Simulation summary

Compound & System & Theory & Closest S-Ru approach [Å] & Bader charge of the S solute [e] & GB expansion along the plane normal, referenced to the clean GB [Å] \\
\hline
S on the Al site at the Σ3 (111)[11̄0] symmetric tilt grain boundary of CsCl-type RuAl & 1.62 solute atoms/nm² & DFT-r2SCAN & 2.29 & -0.61 & 0.00 \\
S solute at the (101̄1)[12̄10] STGB in hcp Ru & replacing Ru, 1.52 solute atoms per nm² & DFT-r2SCAN & 2.41 & -0.61 & -0.03 \\